Calculated properties

We ran DFT-LDA on Ag2 B1 Mg2 Pt4 in I4/mmm and found that its average volume per atom is 14.7 A^3/atom.
When Hg1 I1 La1 O6 in P312 is calculated with r2SCAN+D3(BJ), the average volume per atom is 14.8 A^3/atom.
When Mo3 S1 Se3 Te2 in P3m1 is calculated with DFT-LDA, the N(E) within ~0.2 eV of EF is 0.299 states/eV per atom.
We ran rev-vdW-DF2 on Al1 In1 O6 Sc2 in P21/c (remark: doubtful: it includes the strain energy of another functional's geometry) and found that its ΔH_mix relative to ScAlO3 (Pnma) and ScInO3 (Pnma) is 19.76 meV atom⁻¹.
We ran r2SCAN+D3(BJ) on Ag2AlBSe4 in I-4 (remark: doubtful: it includes the strain energy of another functional's geometry) and found that its ΔH_mix relative to AgAlSe2 (I-42d) and AgBSe2 (I-42d) is 9.681 meV atom⁻¹.
We ran GGA-PBEsol on Pt1 Te3 in P4/mmm and found that its ΔHf is 0.07 eV atom⁻¹.
We ran GGA-PBEsol on TaSb2 in Immm and found that its average volume per atom is 23.5 A^3/atom.
We ran r2SCAN+SOC on Ge1 I6 Rb1 Sb1 in P312 and found that its direction-averaged hole mass mh (harmonic mean) is 3.468 mₑ.
Experiment gives VO2 (monoclinic) a band gap of 0.6 eV (semiconducting phase, approximate value). When rutile VO2 in P42/mnm is calculated with vdW-DF-C09, the theoretical Eg is 0.00 eV.
When Pb3 S4 Se1 Sn2 in R3m (-1.6% biaxial strain parallel to (0001)) is calculated with GGA-PBEsol, the average volume per atom is 25.0 A^3/atom.
When Hg1 Mg2 Te4 Zn1 in I-42m is calculated with MACE-MPA-0 (machine-learned potential), the bulk modulus is 37 GPa.
When Al2 Cu2 Se3 Te1 in C2 is calculated with GGA-PBEsol (remark: without LO-TO splitting), the highest phonon wavenumber at q = 0 (without LO–TO splitting) is 353 cm^-1.
When S7 Sn4 Te1 in R3m is calculated with r2SCAN+SOC, the direction-averaged hole mass mh (harmonic mean) is 0.616 mₑ.
When Hf1 N2 Zr2 in Immm is calculated with r²SCAN, the ΔHf is -1.58 eV atom⁻¹.
When cubic TiC ([001] axis strained uniaxially by -0.75%) is calculated with r²SCAN (remark: without LO-TO splitting), the highest phonon wavenumber at q = 0 (without LO–TO splitting) is 528 cm^-1.
When Au3 Hf2 Pd1 in P4mm is calculated with PET-OMAD-S (machine-learned potential), the average volume per atom is 17.5 A^3/atom.
When Ba3 O9 Sc2 Zr1 in P-3m1 (+4.5% biaxial strain parallel to (11-20), zero out-of-plane strain) is calculated with r²SCAN, the ⟨dNN⟩ is 2.306 angstrom, the shortest Sc–neighbor distance in the first coordination shell is 2.143 angstrom and the distance from Sc to its farthest first-shell neighbor is 2.229 angstrom.
We ran HSE on Cd1 N2 Si1 in I-42d and found that its calculated density is 5.973 g/cm3, its ⟨dNN⟩ is 1.878 angstrom, its lattice parameter a is 4.785 angstrom, its length of lattice vector c is 8.184 angstrom and its mean separation ⟨d⟩ between silicon and its 4 closest neighbors is 1.747 angstrom.
We ran MACE-MPA-0 (machine-learned potential) on TaRuPt4 in F-43m and found that its bulk modulus is 253 GPa.
When Hg1 Mg2 Te5 Zn2 in R3m is calculated with WC, the electron band mass is 0.06 mₑ.
We ran DFT-LDA on Mo1 V4 in R-3m (pressurized to 8 GPa) and found that its N(E) within ~0.2 eV of EF is 1.327 states/eV per atom.
When FeNi2ZnN in P4/mmm is calculated with PBEsol+SOC, the N(E) within ~0.2 eV of EF is 0.929 states/eV per atom, the maximum spin magnetic moment on a single atom is 1.878 μB and the maximum on-site orbital magnetic moment (absolute value) is 0.090 μB.
We ran BLYP on IrNiCu2 in Pmm2 and found that its average volume per atom is 13.1 A^3/atom.
When Au4 Rh1 Ru3 in C222 is calculated with GGA-PBEsol, the N(E) within ~0.4 eV of EF is 1.187 states/eV per atom, the Hill-averaged shear modulus GH is 81.83 GPa, the Young's modulus (Voigt–Reuss–Hill average) is 221.0 GPa, the highest zone-center phonon frequency of the computed cell is 214.6 cm^-1, the ΔH_mix relative to RhAu (I41/amd) and RuAu (I41/amd) is 7.044 meV atom⁻¹ and the Poisson's ratio from the Hill-averaged bulk and shear moduli is 0.351.
When Cu2 Ti1 Zn1 in F-43m is calculated with GGA-PBEsol, the ΔHf is -0.14 eV atom⁻¹.
When RaInO6I in P312 (on the lattice of RaAlO6I) is calculated with GGA-PBEsol, the static relative permittivity is 11.3.
We ran MS2 on TiGe in P63/mmc and found that its theoretical Eg is 0.00 eV.
When Ge2 N4 Si1 in Imma (-2.25% biaxial strain parallel to (001)) is calculated with optB88-vdW, the theoretical minimum vertical band gap is 2.557 eV.
We ran HSE on Ba1 In2 Se3 Te1 in C2 (-3% biaxial strain parallel to (100), zero out-of-plane strain) and found that its theoretical minimum vertical band gap is 2.560 eV.
We ran DFT-LDA on Hg1 Ni1 Sn2 Y1 in I-4m2 (remark: without LO-TO splitting) and found that its highest phonon wavenumber at q = 0 (without LO–TO splitting) is 214 cm^-1.
When zinc-blende InP in F-43m (+2% biaxial strain in the (110) plane, other dimensions held) is calculated with r²SCAN, the strain-induced change in total energy is 10.06 meV atom⁻¹ and the avg. in-plane stress (+ = tension) is 2.994 GPa.
We ran GGA-PBEsol on Cs1 F6 Rb2 Rh1 in R-3 and found that its direction-averaged optical dielectric constant is 2.428, its directionally averaged long-wavelength refractive index is 1.558 and its birefringence n∥ − n⊥ relative to the optic axis is 0.006.